Calculated properties

We ran r2SCAN+rVV10 on an Al self-adatom on Al(111) with 25 at.% In in the outermost layer (remark: the added element's arrangement is assumed) and found that its closest Al separation at the diffusion saddle point (lowest-barrier hop) is 2.57 angstrom, its transition-state height above the clean surface's topmost atom, for the lowest-barrier hop is 0.93 angstrom and its magnitude of the adatom's Hirshfeld spin moment at the transition state of the lowest-barrier hop is 0.00 μB.